[r²SCAN] F,H-passivated GaN(10-10) (1 F per outermost Ga, 1 H per outermost N), recoil ejection of NH from the surface, entire NH fragment knocked perpendicularly away from the surface, initially held by 3 N–Ga bonds with its N atom 1.60 Å lower than the highest atom, lateral cell area 0.99 nm², 0 K (remark: not checked against measurements): unrelaxed removal energy of neutral NH (all atoms fixed) = 6.70 eV
[DD-PBE0 on HSE06 geometries] InGaZnO4 [P2/m], Re on Ga's site, Ga and Zn ordered in rows, charge +1, spin 3/2, about C1 symmetry, nucleus: In with 6 O at 2.14 to 2.24 Å, 3.64 Å from the atom with the most spin (remark: the isotropic part lacks core polarization): ¹¹⁵In isotropic hyperfine constant = 32.5 MHz, ¹¹⁵In dipolar hyperfine coupling T (A∥ = A_iso + 2T) = 1.48 MHz
[ωB97M-V//ωB97X-D3(BJ)] gas-phase dissociation Ti(vinyl)(NMe2)3⁻ → Ti(NMe2)3 + C2H3⁻ (remark: not checked against measurements): ΔE of dissociation at 0 K = 3.01 eV
[HSE06-D3//r2SCAN+rVV10] SiH3(NiPr2) on the chlorinated monoclinic HfO2(-111) slab, terminal Cl at 2.3 nm⁻² and bridging Cl at 6.9 nm⁻², coverage 0.76 × 10¹⁴ cm⁻², molecular state (remark: not checked against measurements): binding energy to the surface (negative if bound) = -0.63 eV
[r2SCAN with semicore states] a-InGaO (In:Ga = 1:5), Ga atom (bonded to 4 O at 1.82 to 1.93 Å), non-defective cell, melt-quench realization 8 (remark: such values missed their lab check; a learned potential made the glass): C_Q (e²qQ/h) of ⁷¹Ga = 36.9 MHz
[r²SCAN] ordered Ga0.125Al0.875N [Cm, monoclinic], Au dopant on an Al site (AuAl), ordered-alloy cell, site 2a, N coordination number 4, mean interatomic distance to these N atoms 1.90 Å (remark: the spin is unsure): m_loc(Au), q = +1, PAW-sphere projection = 0.75 μB, m_loc(Au), q = 0, PAW-sphere projection = 0.57 μB, m_loc(Au), q = -1, PAW-sphere projection = 0.34 μB
[ωB97X-D3(BJ)] ScCl2 + GeH3Cl abstraction channel of the gas-phase ScCl3 + GeH3 reaction: entropy of activation at 298 K and 1 bar (doublet pathway, from separated reactants) = -147.2 J/(mol K), ZPE contribution to ΔH‡ relative to the separated reactants on the doublet surface = 8.5 kJ/mol
[DD-PBE0 on HSE06 geometries] alpha-aluminum oxide [R-3c, rhombohedral], Si dopant on an Al site next to a Cl dopant on an O site (SiAl–ClO), charge -1, spin 1/2, about C1 symmetry, nucleus: Al with 6 O at 1.87 to 2.21 Å, 2.48 Å from the atom with the most spin (remark: the isotropic part lacks core polarization): ²⁷Al isotropic hyperfine coupling constant = 93.2 MHz, ²⁷Al dipolar hyperfine coupling b (A∥ = a_iso + 2b) = 5.71 MHz
[LDA] polar orthorhombic (Pca21) Hf0.5Zr0.5O2 with Sc on 12.5% of the cation sites and compensating vacancies on 3.12% of the O sites, (001)-oriented film at 0% biaxial strain, single Hf14Zr14Sc4O62 special quasirandom structure, lowest unconstrained polarization-switching path found for 32 formula units (remark: not checked against measurements): switching barrier Eb = 16.8 meV per formula unit
[r2SCAN+rVV10] HCOOH adsorbed on bare hexagonal La2O3(0001), coverage 0.83 per nm², reacted: split into CHO2 (on La) and H (on O), 1 O-H bond opened (remark: other products may be lower): reactive adsorption energy relative to the gas-phase molecule (negative = exothermic) = -1.95 eV
[RPBE] Cl diffusion along the coincidence interface of Cu(111) with C-terminated 3C-SiC(-1-1-1), 13:9 heterointerface supercell, azimuthal angle 13.9°, misfit strain of -1.4% and -1.4% accommodated in SiC (remark: the same calculation in r2SCAN missed its lab check; an idealized interface): activation energy for migration of the Cl–vacancy pair on Cu sites along [-101] = 1.49 eV, activation energy for migration of the Cl–vacancy pair on Cu sites along [1-21] = 1.49 eV
[HSE06 on r2SCAN+rVV10 geometries] cadmium-doped ZnO, hexagonal BN-like polymorph with planarity enforced, 8.33% cation-site doping, wz (0001) in-plane lattice, ε∥ = -1%, 1 SQS, Zn44Cd4O48 (remark: not checked against measurements): relative energy with respect to the wurtzite film = 354.7 meV per formula unit